Calculated properties

At the SCAN level, Ag3Au in Fm-3m shows an E_form of -0.03 eV atom⁻¹.
According to revTPSS, Ca1 Mg4 Sb4 Sr1 in C2/m, No. 12 has an E_form of -0.77 eV atom⁻¹.
According to DFT-LDA, Hf1 N3 Zr2 in I4/mmm, No. 139 has an E_form of -2.19 eV atom⁻¹.
At the DFT (PBEsol) level, Rb3 W1 in Fm-3m, No. 225 shows an E_form of 2.08 eV atom⁻¹.
According to MACE-MPA-0 (machine-learned potential), Mo1 Ru1 in P-3m1, No. 164 has an E_form of 0.12 eV atom⁻¹.
According to DFT (PBEsol), C1 S1 Ti2 in P63/mmc, No. 194 has an E_form of -1.40 eV atom⁻¹.
According to DFT-LDA, Cu2 Si2 Sr1 in I4/mmm, No. 139 has an E_form of -0.42 eV atom⁻¹.
At the DFT (PBEsol) level, Mo1 P3 Ta1 W1 in P3m1, No. 156 shows an E_form of -0.75 eV atom⁻¹.
According to DFT (r2SCAN), La1 Ni2 Si2 in I4/mmm, No. 139 has an E_form of -0.78 eV atom⁻¹.
According to PET-OMat-S (machine-learned potential), Cd1 S2 Se1 Zn2 in I-4m2, No. 119 has an E_form of -0.71 eV atom⁻¹.
According to PET-OMat-S (machine-learned potential), InScN2 in P-4m2 has an E_form of -0.81 eV atom⁻¹.
At the SevenNet-0 (machine-learned potential) level, TiAl2 in Cmmm shows an E_form of -0.47 eV atom⁻¹.
At the DFT-LDA level, Ag3 Rh1 in P-6m2, No. 187 (remark: doubtful: it includes the strain energy of another functional's geometry) shows an E_form of 0.15 eV atom⁻¹.
According to MACE-MPA-0 (machine-learned potential), WMo3 in P4/mmm has an E_form of 0.00 eV atom⁻¹.
According to DFT (r2SCAN), Al1 C1 Nb1 in P4/nmm, No. 129 has an E_form of -0.31 eV atom⁻¹.
At the PET-OMAD-S (machine-learned potential) level, Ba3 Cd1 Zn2 in P-3m1, No. 164 shows an E_form of -0.16 eV atom⁻¹.